Simulation summary

cubic Ba$_{2}$ZrTiO$_{6}$ (space group #225) was studied in DFT-LDA (remark: doubtful: it includes the strain energy of another functional's geometry), where its energy of mixing from BaTiO3 and BaZrO3 in the Pm-3m structure equals -4.187 meV/atom.